First-principles data

- alpha-ZrSi (space group Pnma), Co in dilute solid solution: DFT (r2SCAN) (remark: it replaces Si) solution enthalpy at the solid solubility limit 0.75 eV, solute-induced volume change 0.3 Å³ per solute atom, μ$_{solute}$ 1.3 Bohr magnetons